CH3CHI adsorbed on Rh(111) precovered with 1.3 hfac per nm², 1.57 nm² cell, hfac: hexafluoroacetylacetonate
functional: rev-vdW-DF2
shortest C-Rh distance (adsorbate C, surface Rh): 2.02 Å
shortest I-Rh distance (adsorbate I, surface Rh): 2.67 Å
maximum C-H bond length within the adsorbate: 1.11 Å
C–C bond length in the adsorbate: 1.51 Å
r(C–I) within the adsorbate: 2.29 Å